DFT results

When CuPt7Hf (space group P312) is calculated with r²SCAN, the ΔHf is -0.52 eV/atom.

When Ti7B12Sb2 (space group P-6m2) is calculated with r²SCAN, the ΔHf is -0.97 eV/atom.

We ran r²SCAN on Ru6Sc8SrBaSb2 (space group P4mm) and found that its ΔHf is -0.77 eV/atom.

When Bi2Ti5Sn17O48 (space group C2/m) is calculated with r2SCANh, the ΔHf is -2.07 eV/atom.

We ran r²SCAN on CaSrBN2Cl (space group Pnma) and found that its ΔHf is -1.63 eV/atom.

We ran r2SCAN+rVV10 on Bi2CuBa7 (space group Cmc2_1) and found that its ΔHf is -0.57 eV/atom.

When GaTaO4 (space group I41md) is calculated with r²SCAN, the ΔHf is -2.65 eV/atom.

We ran r²SCAN on B14O (space group R3m) and found that its ΔHf is -0.13 eV/atom.

We ran r²SCAN on Pd7Sc8Ba2Sb8S2 (space group P-4m2) and found that its ΔHf is -1.29 eV/atom.

We ran r2SCAN+rVV10 on half-Heusler RuNbSb (space group F-43m) and found that its ΔHf is -0.52 eV/atom.

When Ta7GdO19 (space group P-6c2) is calculated with r²SCAN, the ΔHf is -3.20 eV/atom.

We ran r2SCAN+rVV10 on K2Ti(OH)6 (space group R-3) and found that its ΔHf is -1.75 eV/atom.

We ran optB86b-vdW on SnCaSe2 (space group Cmcm) and found that its ΔHf is -1.25 eV/atom.

When Li2Bi4I (space group R-3m) is calculated with r2SCAN+rVV10, the ΔHf is -0.38 eV/atom.

When Zn6HgO7 (space group P6_3) is calculated with r2SCAN+rVV10, the ΔHf is -1.46 eV/atom.

We ran r²SCAN on Ta2PbO7 (space group C2/c) and found that its ΔHf is -2.45 eV/atom.